Task: estimate the r²SCAN+U result for Mn3CoMgO8 [C2/m].
Answer: average net Bader charge per Mg atom 1.77 e, average net Bader charge per Co atom 1.52 e and average net Bader charge per O atom -1.14 e